Computed values

formula, space group, case, method, remark, result
low quartz (silica), -, "defect pair of a carbon atom occupying an oxygen lattice site and a carbon atom occupying a silicon lattice site (CO–CSi), charge 0, atom: C with 1 C at 1.36 Å, 1 O at 1.40 Å and 1 Si at 1.88 Å, part of the defect", HSE06 ΔSCF on r2SCAN geometries, such values missed their lab check, C 1s core-level shift with respect to C_Si in the 0 charge state -6.99 eV
low-density amorphous InGaZnO₄ (5.53 g/cm³), -, "O atom (neighbours Zn at 1.96 Å (which has 4 O), In at 2.08 Å (4 O), In at 2.13 Å (5 O), In at 2.46 Å (5 O); 2.51 Å from the defect) at an O vacancy (charge +2; the missing O was bonded to 1 In, 1 Ga and 1 Zn; nearest metals Ga at 2.0 Å, Zn at 2.1 Å, In at 2.3 Å, Ga at 2.6 Å and Ga at 3.3 Å)", HSE06 ΔSCF on r2SCAN geometries, "not checked against measurements; a learned potential made the glass; includes a lasting rearrangement of the glass; without the cell's charged background, about 0.2 eV higher per unit of positive charge", O 1s core-level shift (CLS) from the mean O binding energy in the pristine film 0.60 eV
a proton bound to O at the 180° domain wall on (100) in tetragonal PbTiO3, -, "with a and b clamped to SrTiO3, charge +1, defect at (0.5, 0.5, 0) of the non-polar parent's cell, one defect per 65 Å² of wall, wall moving held flat", r2SCAN on r2SCAN+rVV10 geometries, "not checked against measurements; the path didn't fully converge; the true top may be higher; uncorrected for its images' field, which can attract the wall", "activation energy of the single wall step that crosses the defect, taken in the easier direction 0.169 eV; harder-direction activation barrier for a domain-wall step across the defect 0.170 eV; overall DW propagation barrier across the defect site (easier direction) 0.504 eV; E_a for domain-wall motion past the defect (overall, hard direction) 0.505 eV"
amorphous In-Ga-Zn oxide (In:Ga:Zn = 2:1:1), -, "Ga atom (bonded to 6 O at 1.90 to 2.27 Å), defect-free, quenched sample 3", r2SCAN meta-GGA, such values missed their lab check; a learned potential made the glass, ⁷¹Ga quadrupolar coupling constant C_Q 10.0 MHz; quadrupole asymmetry parameter η 0.28
Hf(0001) surface, -, -, RPBE, the slab's magnetism may be an artefact, electron work function 4.2 eV
"polar orthorhombic (Pca21) HfO2 with Y on 6.25% of the cation sites and compensating vacancies on 1.56% of the O sites, with the dopants filling adjacent cation planes in turn, normal to the polar phase's b axis", -, "stress-free, Hf30Y2O63 cell", r2SCAN+rVV10, -, Bader charge of Y (average) 2.24 e; Bader charge of Hf (average) 2.73 e; Bader charge of O (average) -1.37 e
amorphous Ga-Zn oxide (Ga:Zn = 1:1), -, "O atom (neighbours Ga at 1.83 Å (which has 4 O), Zn at 2.00 Å (4 O), Zn at 2.04 Å (4 O), Ga at 2.21 Å (4 O); 3.37 Å from the defect) at an O vacancy (charge +1; the missing O was bonded to 2 Ga and 1 Zn; nearest metals Ga at 1.8 Å, Zn at 2.0 Å, Ga at 2.7 Å, Ga at 3.5 Å and Ga at 3.6 Å)", LAK on r2SCAN geometries, not checked against measurements; a learned potential made the glass; this form is never the stable one in HSE06, ¹⁷O Fermi contact term -43.0 MHz; oxygen-17 principal hyperfine parameter A of smallest magnitude -34.8 MHz; principal ¹⁷O hyperfine coupling constant of intermediate magnitude -35.1 MHz; principal value of A(¹⁷O) with the largest magnitude -59.1 MHz
W (tungsten), Im3̄m, "B bound to a monovacancy, 5-fold W-coordinated B, including the cost of creating the vacancy, α-rhombohedral B reference state", r2SCAN+rVV10 on rescaled r2SCAN geometries, not checked against measurements, E_sol (no ZPE) 2.95 eV
"NH₂/NH-terminated amorphous Si₃N₄ (4.3 NH₂/nm², 4.3 NH/nm²)", -, "tetrakis(dimethylamido)hafnium adsorbed on a full inhibitor layer of 2,2,6,6-tetramethyl-3,5-heptanedione (enol) (bound by Hthd + NH2* → C11H19O2* + NH3; 1.7 per nm²), in-plane cell area 1.16 nm², pressure of the gas 10 Pa", transition-state theory on r2SCAN+rVV10, not checked against measurements; one patch of a glass that a learned potential made; the slab has a lower form; with estimated vibrations, "lg θ_eq for molecular adsorption at 250 °C, with no reactions considered -9.5"
amorphous oxide of Ga and Zn in the atomic ratio 5:1, -, "random atom, in the absence of defects", HSE06 ΔSCF on r2SCAN geometries, not checked against measurements; a learned potential made the glass, "XPS binding-energy shift of O 1s from the oxygen average in the defect-free film (highest value among 16 sites) 0.86 eV; 1σ scatter in ΔE_B(O 1s) over 16 sites 0.52 eV; O 1s core-level binding energy shift relative to the O average in the defect-free film, averaged over the 4 sites bonded to 2 Ga and 1 Zn -0.05 eV; avg. ΔBE(O 1s) (7 sites bonded to 3 Ga, vs. mean O BE of the defect-free film) 0.31 eV; mean Zn 2p core-level binding-energy shift over 4 sites (relative to the Zn mean in the defect-free film) -0.35 eV; minimum ΔE_B(Zn 2p) over 4 sites, referenced to the mean for Zn in the defect-free film -0.56 eV"
a regular Si-Si bond with added H near the interface of SiO2 on Si(001) (model 3), -, 1.6 Å into the Si from interface 1, TASK, one site in one model; shallow levels aren't counted; the passivant doesn't stay bonded at the defect; the defect moves or rebonds away from this site, thermodynamically stable charge state with the Fermi level at the Si valence band maximum 0.00 e; stable defect charge at the n-type limit of the Si gap (E_F = E_CBM) -1 e
substrate-free film of 3 cation layers cut parallel to (112̄0) from a wurtzite-type AlN crystal (P63mc), -, pristine surface, PBEsol on r2SCAN+rVV10 geometries, not checked against measurements, surface formation energy (mean of both faces) 2.5 J/m2; energy above the bulk wurtzite phase (P63mc) 1401.3 meV per cation; absolute vacuum-level difference between the two surfaces 0.00 eV
clean α-Al₂O₃(0001) slab, -, "reacted ZnMe2 (split into CH3Zn (on O) and CH3 (on Al)), coverage 0.73 × 10¹⁴ cm⁻²", r2SCAN on r2SCAN+rVV10 geometries, other products may be lower, vacuum-level shift upon adsorption (vs. the adsorbate-free surface) 0.72 eV
gaseous GaF(NMe2)2, -, -, r2SCAN+rVV10, -, "dimerization energy per dimer, negative if bound -2.29 eV"
gaseous W(CO)(NH3)⁻, -, "quartet, anion of: ammine(carbonyl)tungsten", ωB97M-V//ωB97X-D3(BJ), spin-contaminated, relative electronic energy of the sextet (quartet = 0) 0.33 eV
the gas-phase reaction Ti(NHEt)(NMe2)3 → Ti(NH2)(NMe2)3 + C2H4, -, -, CCSD(T)//PBE0-D3(BJ), not checked against measurements, ΔH_298K for the reaction 68.0 kJ mol⁻¹